SOGGA predicts that MgAgSn (space group P63/mmc) has an average volume per atom of 20.6 Å³/atom.
DFT (LDA) predicts that ScIn4N5 (space group I-4m2) has an average volume per atom of 14.9 Å³/atom.
DFT-HSE06 predicts that BaPdCdGa (space group R3m) (+1% uniaxial strain along [0001]) has an average volume per atom of 27.1 Å³/atom.
PET-MAD-S 1.6 (machine-learned potential) predicts that CsSrInCl6 (space group P312) has an average volume per atom of 37.0 Å³/atom.
PET-OMAD-S (machine-learned potential) predicts that Ba2ZnSi (space group R3m) has an average volume per atom of 35.8 Å³/atom.
DFT-r2SCAN gives MgGaAlSeSTe2 (space group P1) (+0.5% biaxial strain in the (010) plane) an average volume per atom of 28.4 Å³/atom.
r²SCAN+SOC predicts that ScTiB4 (space group P6/mmm) has an average volume per atom of 9.2 Å³/atom.
CAM-B3LYP gives Ga3Al2BAs6 (space group P3m1) (+1.6% biaxial strain in the (0001) plane) an average volume per atom of 21.9 Å³/atom.
DFT (LDA) gives Ti3InB (space group Pm-3m) an average volume per atom of 15.3 Å³/atom.
optB88-vdW gives SnPb3F4Br4 (space group Cm) (remark: doubtful: the cells may differ in a second way, such as a distortion that only some of them made, so their differences needn't come from the stated change) an average volume per atom of 28.1 Å³/atom.
MACE-MPA-0 (machine-learned potential) gives Pt3Pd6Tl2Cd (space group C2/m) an average volume per atom of 17.1 Å³/atom.
MS-PBEl predicts that Zr2AuGa (space group Cmmm) has an average volume per atom of 19.0 Å³/atom.
MACE-MPA-0 (machine-learned potential) gives SrPtSb (space group P-6m2) an average volume per atom of 27.4 Å³/atom.
DFT-r2SCAN predicts that BaSrAuP (space group F-43m) has an average volume per atom of 28.6 Å³/atom.
DFT-HSE06 predicts that MgZr3 (space group I4/mmm) (+0.75% biaxial strain in the (001) plane) has an average volume per atom of 22.7 Å³/atom.
WC gives La5LuIn2N2 (space group I4/mmm) an average volume per atom of 25.4 Å³/atom.